DFT results

At the LDA (VWN) level, tetragonal Zn$_2$SO (space group P-4m2, #115) (remark: doubtful: it includes the strain energy of another functional's geometry) shows a ΔE$_{mix}$ vs. F-43m ZnS and F-43m ZnO of 103.5 meV/atom.